Simulation summary

rock-salt gallium phosphide by r²SCAN -> shear modulus of elasticity 37 GPa, Young modulus 100 GPa; vs experimental value: GaP (F-43m): shear modulus 56 GPa (polycrystal, 298 K), Young's modulus 140 GPa